* vacant O site near the boundary between non-crystalline Al2O3 and non-crystalline SiO2, z = 1.7 Å into amorphous SiO2, with z = 0 at interface 1: r2SCAN (remark: one site in one model; a metastable level in HSE06; the same calculation in HSE06 missed its lab check) ε(+2/+1) − E_VBM, a-Al2O3 2.09 eV, ε(+1/0) − E_VBM, a-Al2O3 1.50 eV